At the DFT-PBEsol level, Na2CdBr3Cl in Amm2 shows an average bond length from Cl to its 4 closest atoms of 2.732 Å.